DFT results

Formula; Symmetry; Theory; Result
Ca6Bi3O2; I4/mmm, tetragonal; r2SCAN+rVV10; "modulus of rigidity (G) 21.7 GPa; E-modulus 56.7 GPa; Poisson's ratio σ 0.31; D_calc 5.27 g cm⁻³; bulk modulus B 49.6 GPa; elastic anisotropy index Aᵁ 2.1"
C7H7N3; Pca21, orthorhombic; r2SCAN+rVV10; formation energy per atom -0.03 eV per atom
Ba2AgInTe5; Cmc21; r2SCAN+rVV10; "electron effective mass along the a axis 0.27 m0; electron mass parallel to the c-axis 0.69 m0; electron effective mass along b 2.1 m0"
Hf2PdH2; I4/mmm, tetragonal; r2SCAN meta-GGA; "spectral reflectance R(λ) at 450 nm 30 %; spectral reflectance R(λ) at 550 nm 39 %; spectral reflectance R(λ) at 633 nm 48 %; spectral reflectance R(λ) at 650 nm 50 %"
Cu3GeS4; Pmn21; r2SCAN meta-GGA; "ε_1 at 633 nm 6.1; ε_2 at 633 nm 0.67"
Ba3LaSe4; Cmmm, orthorhombic; r2SCAN+rVV10; "plasma energy 2.92 eV; root-mean-square Fermi velocity 6.15 ×10⁵ m/s; bulk resistivity × electron mean free path 35.6 ×10⁻¹⁶ Ω m²; ħω_p,min 2.77 eV; maximum Drude plasma frequency 3.00 eV; ρλ product along the best axis 33.3 ×10⁻¹⁶ Ω m²"
Cs2NaCuCl6; Fm-3m, cubic; HSE06 hybrid DFT; calculated direct band gap 1.53 eV
Ca2Rh3CuSn4; P-4m2, tetragonal; r2SCAN meta-GGA; "plasma energy 4.35 eV; root-mean-square Fermi velocity 5.27 ×10⁵ m/s; bulk resistivity × electron mean free path 14.3 ×10⁻¹⁶ Ω m²; ħω_p,min 3.12 eV; maximum Drude plasma frequency 4.85 eV; ρλ product along the best axis 11.5 ×10⁻¹⁶ Ω m²"